Sc6GeS5 (C2/m)
functional: DFT-r2SCAN
density of states within about 0.4 eV of the Fermi energy: 0.443 states/eV per atom

Ga$_{8}$RhSc$_{2}$ (Cmmm, No. 65)
functional: rev-vdW-DF2
density of states within about 0.4 eV of the Fermi energy: 0.340 states/eV per atom

Ti2Pd3Au4 (C2/m)
functional: r2SCAN+rVV10+SOC
density of states within about 0.4 eV of the Fermi energy: 0.477 states/eV per atom

Hf2RhAl3 (R-3m), neutral Al vacancy, 24-atom cell
functional: r2SCAN+SOC
density of states within about 0.4 eV of the Fermi energy: 0.714 states/eV per atom

Y$_{2}$SiS (I4$_{1}$/amd, No. 141), $\mathrm{Cl_{S}}$, 10% Cl
functional: DFT-PBEsol
density of states within about 0.4 eV of the Fermi energy: 0.246 states/eV per atom

Ni$_{2}$CoIrSc$_{4}$ (R$\bar{3}$m, No. 166), $\mathrm{Ti_{Sc}}$ (8-fold site), 1 in 16
functional: HISS
density of states within about 0.4 eV of the Fermi energy: 0.464 states/eV per atom

tungsten diarsenide (C2/m, No. 12), $\mathrm{Bi_{As}}$ (8-fold site), 1 in 24
functional: DFT-r2SCAN
density of states within about 0.4 eV of the Fermi energy: 0.389 states/eV per atom

Zn$_{2}$Sr (P6$_{3}$/mmc, No. 194)
functional: DFT-HSE06
density of states within about 0.4 eV of the Fermi energy: 0.451 states/eV per atom

NiHf$_{6}$Te$_{2}$ (P31m, No. 157), $\mathrm{Ni_{Hf}}$[0] (14-fold site), 27-atom cell
functional: DFT-PBEsol
density of states within about 0.4 eV of the Fermi energy: 0.629 states/eV per atom

AuPt$_{5}$Ca$_{8}$ (I$\bar{4}$, No. 82), $\mathrm{V_{Ca}}$[0] (site 1 of 2), 28-atom cell
functional: r2SCAN+SOC
density of states within about 0.4 eV of the Fermi energy: 0.390 states/eV per atom

ordered Ba$_{0.75}$Sr$_{0.25}$Au (Im$\bar{3}$m, No. 229), $\mathrm{Sr_{Ba}}$[0], 32-atom cell
functional: OFR2
density of states within about 0.4 eV of the Fermi energy: 0.744 states/eV per atom

rock-salt indium arsenide, $\mathrm{Pb_{In}}$, 1 in 16
functional: DFT-r2SCAN
density of states within about 0.4 eV of the Fermi energy: 0.516 states/eV per atom

In$_{2}$RhLa (Cmcm, No. 63), $\mathrm{Fe_{Rh}}$, 1 in 8
functional: DFT-r2SCAN
density of states within about 0.4 eV of the Fermi energy: 0.428 states/eV per atom

PtRh$_{2}$Fe (P4/mmm, No. 123)
functional: DFT-PBEsol
density of states within about 0.4 eV of the Fermi energy: 0.989 states/eV per atom
spin polarization near the Fermi level: 6.60 %
maximum site-projected spin moment: 3.121 μ_B

FeTiSi (Pnma, No. 62), $\mathrm{Fe_{Si}}$[0], 24-atom cell
functional: DFT-HSE06
density of states within about 0.4 eV of the Fermi energy: 0.205 states/eV per atom

ZnNb$_{4}$Ti$_{4}$ (I4/mmm, No. 139), $\mathrm{Zn_{Nb}}$[0], 27-atom cell
functional: DFT-r2SCAN
density of states within about 0.4 eV of the Fermi energy: 1.131 states/eV per atom

Pt2Si (I4/mmm)
functional: r2SCAN+SOC
density of states within about 0.4 eV of the Fermi energy: 0.271 states/eV per atom

WNbS$_{3}$Se, $\mathrm{S_{Se}}$[0] in a sheet, 36-atom cell
functional: rev-vdW-DF2
density of states within about 0.4 eV of the Fermi energy: 0.432 states/eV per atom

Cu$_{3}$Sr$_{2}$O$_{5}$ (Cmmm, No. 65), $\mathrm{C_{O}}$ (site 1 of 3), 5% C
functional: DFT-PBEsol
density of states within about 0.4 eV of the Fermi energy: 0.340 states/eV per atom

Hf8C4N (R-3m), Zr substituting for Hf (3-fold site), 1 in 16
functional: r2SCAN+SOC
density of states within about 0.4 eV of the Fermi energy: 0.346 states/eV per atom

Ga$_{2}$Au$_{2}$Y (I4/mmm, No. 139), $\mathrm{Y_{Ga}}$[0], 25-atom cell
functional: DFT-PBEsol
density of states within about 0.4 eV of the Fermi energy: 0.415 states/eV per atom

Sc$_{4}$SbS$_{2}$ (P2$_{1}$/m, No. 11), $\mathrm{V_{Sb}}$[0], 28-atom cell
functional: MS-PBEl
density of states within about 0.4 eV of the Fermi energy: 0.620 states/eV per atom

TiScN (Pnma, No. 62), $\mathrm{V_{Ti}}$[0], 24-atom cell
functional: r2SCAN+rVV10
density of states within about 0.4 eV of the Fermi energy: 0.757 states/eV per atom

Cu$_{5}$Ni$_{5}$Sc$_{2}$ (Pmmm, No. 47), $\mathrm{La_{Sc}}$ (next to 10 Cu and 8 Ni), 1 in 4
functional: DFT-r2SCAN
density of states within about 0.4 eV of the Fermi energy: 0.652 states/eV per atom

Ca2Zn4InGa3 (P-4m2)
functional: DFT-r2SCAN
density of states within about 0.4 eV of the Fermi energy: 0.319 states/eV per atom

ordered Ba$_{0.5}$Ca$_{0.5}$Sc$_{4}$Ga$_{5}$ (I4/mmm, No. 139)
functional: DFT-r2SCAN
density of states within about 0.4 eV of the Fermi energy: 0.532 states/eV per atom
energy of mixing ΔE$_{mix}$ (reference states: CaSc$_{4}$Ga$_{5}$ and BaSc$_{4}$Ga$_{5}$, both in space group P4/mmm): 11.93 meV per atom

Ca2Ir4ZnGe3 (C222)
functional: DFT-PBEsol
density of states within about 0.4 eV of the Fermi energy: 0.376 states/eV per atom

Nb4Pt (Fmmm), neutral Nb-on-Pt antisite, 35-atom cell
functional: DFT-r2SCAN
density of states within about 0.4 eV of the Fermi energy: 0.958 states/eV per atom

ZrTiN2 (P4mm), neutral Zr-on-Ti antisite (site 3 of 3), 48-atom cell
functional: DFT-r2SCAN
density of states within about 0.4 eV of the Fermi energy: 0.384 states/eV per atom

Au$_{2}$RhY (P4/mmm, No. 123), $\mathrm{Rh_{Au}}$[0], 32-atom cell
functional: DFT-r2SCAN
remark: doubtful
density of states within about 0.4 eV of the Fermi energy: 0.257 states/eV per atom

Pt$_{3}$TaCa$_{2}$Si$_{4}$ (C222, No. 21), $\mathrm{Au_{Pt}}$ (4-fold site), 1 in 9
functional: DFT-PBEsol
density of states within about 0.4 eV of the Fermi energy: 0.415 states/eV per atom

LaPt4Ni (P-31m)
functional: r2SCAN-L
density of states within about 0.4 eV of the Fermi energy: 0.748 states/eV per atom